First-principles data

According to HSE06 with spin-orbit coupling where it matters, at 300 K, Ba₃(AsO₄)₂ [No. 166] has a density-of-states mass of the electrons in HSE06 of 0.40 mₑ.